First-principles data

Compound, Space group, Case, Theory, Remark, Surface energy [J/m2]
HfZr4C5, I4/mmm, "(110)-oriented surface, 4.7 Å thick layer", hybrid DFT (HSE06), doubtful: it includes the strain energy of another functional's geometry, 1.78
Ta3Zn2N, P4132, "(001)-oriented surface, 3.5 Å thick layer", DFT (r2SCAN), -, 2.86
SrCaTe4, P4/nbm, "(100) surface, 10.3 Å film", DFT-LDA, doubtful: it includes the strain energy of another functional's geometry, 0.60
Mo2Al, P-3m1, "(10-11)-oriented surface, 11.0 Å thick layer", DFT (r2SCAN), -, 2.53
Ba2H3I, P-3m1, "(11-20)-oriented surface, 4.4 Å thick layer", hybrid DFT (HSE06), -, 0.33
CaPbO3, Pnma, "(100) surface, 8.9 Å film", DFT-LDA, doubtful: it includes the strain energy of another functional's geometry, 1.31
BPSe4, I-4, "(100)-oriented surface, 8.4 Å thick layer", DFT (r2SCAN), -, 0.53
W7Cr6, R-3m, "(10-11) surface, 12.4 Å film", DFT-LDA, doubtful: it includes the strain energy of another functional's geometry, 3.88
Ag2CuSnSe4, I-4, "(100)-oriented surface, 14.7 Å thick layer", r²SCAN+D3(BJ), doubtful: it includes the strain energy of another functional's geometry, 0.66
HfCoAl2, Cmcm, "(001)-oriented surface, 13.2 Å thick layer", DFT (PBEsol), -, 2.19
HfTa2Nb2, R-3m, "(10-10)-oriented surface, 10.9 Å thick layer", hybrid DFT (HSE06), doubtful: it includes the strain energy of another functional's geometry, 2.45
SrGa2Si2, P-3m1, "(11-20)-oriented surface, 4.2 Å thick layer", hybrid DFT (HSE06), doubtful: it includes the strain energy of another functional's geometry, 0.72